Simulation summary

* Fe3NiSi4 in R3: PBEsol average DOS within approximately ±0.2 eV of the Fermi level 0.496 states/eV per atom, spin polarization near the Fermi level -54.64 %, highest spin magnetic moment among all atomic sites 0.652 Bohr magnetons
* AlC2Ta5 in P-6m2, fixed Hf5AlC2 cell: PBEsol average DOS within approximately ±0.2 eV of the Fermi level 0.729 states/eV per atom